La2Ti2O7 in P21 by r2SCAN meta-GGA -> bulk modulus B 145 GPa
La8Ir24AuGa15 in Cmm2 by r2SCAN meta-GGA -> bulk modulus B 183 GPa
Na3BrCl2 in P-3m1 by r2SCAN meta-GGA -> bulk modulus B 26 GPa
GeAs2Te4 in R-3m, #166 by r2SCAN+D4 -> bulk modulus B 37 GPa